| Compound | Space group | System | Method | Result |
|---|---|---|---|---|
| Ca3IrIn3Ge2 | P-62m, #189 | - | r2SCAN+SOC | density of states within about 0.2 eV of the Fermi level 0.599 states/eV per atom |
| Ti4VBi2 | I4/mcm, #140 | (101) surface, d_slab = 11.4 Å | PBEsol | work function 3.85 eV |
| C15 LaRh2 | Fd-3m, #227 | iron-for-rhodium substitution, 1 of 16 replaced | OFR2 | spin polarisation near the Fermi level -10.51 %; net spin moment of the cell 3.017 μB; largest spin moment on one atom 2.768 μB |
| Ta3Mo4 | R-3m, #166 | (0001) surface, d_slab = 6.5 Å | r2SCAN | work function 3.73 eV |